Simulation summary

With optB88-vdW//rev-vdW-DF2, we obtain for the reaction Mo((CH3)3CN)(N(CH3)2)* → Mo((CH3)3CN)* + N(CH3)2* on Mo(321) (remark: the same calculation in rev-vdW-DF2 missed its lab check; a ligand is bound by another atom than usual) an E_a from the adsorbed reactant of 0.84 eV.

With RPBE//rev-vdW-DF2, we obtain for the reaction CH3C(CH2)CH2* → tmm* + H* on Ru(10-11) (tmm: trimethylenemethane) an E_a from the adsorbed reactant of 0.56 eV.

Calculations on CH3OH(a) → CH3(a) + OH(a) on Rh(111) precovered with 9.9 × 10¹⁴ CO/cm² (cell cross-section 1.01 nm^2) with rev-vdW-DF2 (remark: this method missed its lab check on clean surfaces' barriers; the barrier may be too high, as the path starts above the reactants' lowest state) yield an E_a from the adsorbed reactant of 2.12 eV, a transition-state energy relative to the separately adsorbed products of 1.46 eV, an E_TS − E(gas-phase reactant) of 1.39 eV and a transition-state energy relative to that on the clean surface, both referenced to the gas phase of 0.21 eV.